When Te substituting for As (site 3 of 3) in Al7N2As5 (Cm) (1 in 10) is calculated with SCAN+rVV10 (remark: doubtful: it includes the strain energy of another functional's geometry), the substitution energy is 0.82 eV.